First-principles data

## gas-phase dissociative ionization e⁻ + SnMe3(SiH3) → SnMe3 + SiH3⁺ + 2 e⁻
B2GP-PLYP-D3(BJ)//ωB97X-D3(BJ) results
remark: not checked against measurements
thermochemical reaction threshold ΔE(0 K): 10.90 eV

## gas-phase ion-pair formation e⁻ + Pd(allyl)(OH) → Pd(OH)⁻ + allyl⁺ + e⁻
ωB97M-V//ωB97X-D3(BJ) results
remark: not checked against measurements
thermochemical reaction threshold ΔE(0 K): 9.33 eV